* aqueous [Ce(C3H2O4)(OH)(H2O)6], dodecahedral, doublet, ligand bound by 1 carboxyl O; ligand, in any protonation state: malonate: B3LYP-D4/C-PCM with no outer waters internuclear distance between the most positively charged H and the O bonded to it 0.970 Å, zero-point energy 548.5 kJ/mol, coordination number of Ce 8